Calculated properties

tetragonal P42/nmc ZrO2 with Ca substituting 6.25% of the cation sites and charge-compensating vacancies on 3.12% of the O sites, clamped to the polar phase's (001) plane at -2% biaxial strain, in its own lowest orientation, one quasi-random Zr30Ca2O62 cell | DFT (r2SCAN) (remark: the same calculation in r2SCAN+rVV10 missed its lab check; the monoclinic phase is strongly distorted) | ΔE relative to the m-phase film -15.9 meV per formula unit
tetragonal P42/nmc ZrO2 with Mg substituting 6.25% of the cation sites and charge-compensating vacancies on 3.12% of the O sites, clamped to the polar phase's (001) plane at -2% biaxial strain, in its own lowest orientation, one quasi-random Zr30Mg2O62 cell | HSE06 on r²SCAN+rVV10 geometries (remark: the same calculation in r2SCAN+rVV10 missed its lab check) | ΔE relative to the m-phase film 30.8 meV per formula unit
Al-doped antipolar orthorhombic Pbca Hf0.5Zr0.5O2 with 12.5% Al on the cation sites and 3.12% charge-compensating O vacancies on the O sites, clamped to the polar phase's (001) plane at -2% biaxial strain, in its own lowest orientation, one quasi-random Hf14Zr14Al4O62 cell | DFT (PBEsol) (remark: not checked against measurements) | ΔE relative to the m-phase film 47.5 meV per formula unit
Sr-doped antipolar orthorhombic Pbca ZrO2 with 6.25% Sr on the cation sites and 3.12% charge-compensating O vacancies on the O sites, clamped to the polar phase's (111) plane at +2% biaxial strain, in its own lowest orientation, one quasi-random Zr30Sr2O62 cell | DFT (PBEsol) (remark: not checked against measurements) | ΔE relative to the m-phase film -15.6 meV per formula unit